First-principles data

* TiAuAl (P63/mmc), (10-12) surface: r²SCAN+rVV10 surface energy 1.8 J/m2
* rock-salt TiC (Fm-3m), (100) surface: r2SCAN meta-GGA surface energy 1.8 J/m2 [measured: TiC (Fm-3m): mean surface energy = 1.19 J/m² (face)]
* (331) half-Heusler ZrNiBi surface, non-spin-polarized: r²SCAN+rVV10 surface energy 1.2 J/m2
* (1-10) Zn8Ge4Si4BiP15 surface (P1): r2SCAN meta-GGA (remark: may be polar) surface energy 0.9 J/m2
* (331) C15 YIr2 surface (Fd-3m): DFT (PBEsol) surface energy 2.3 J/m2
* (10-10) BiGaTeO6 surface (P-31c): r²SCAN+rVV10 surface energy 1.1 J/m2
* (100) YTa2N4 surface (Pnma): r2SCAN meta-GGA surface energy 1.6 J/m2
* (3-1-21) Sr3Al2O6 surface (R-3): r²SCAN+rVV10 (remark: may be polar) surface energy 1.4 J/m2
* (001) CrB-type ZrPd surface: r2SCAN meta-GGA surface energy 1.8 J/m2
* InGa3Sb4 (P-43m), (331) surface: r²SCAN+rVV10 (remark: may be polar) surface energy 0.8 J/m2
* PdZnIn (Pnma), (101) surface: r2SCAN meta-GGA surface energy 0.9 J/m2
* (130) LiPdCd3 surface (Cmcm): r2SCAN meta-GGA surface energy 0.9 J/m2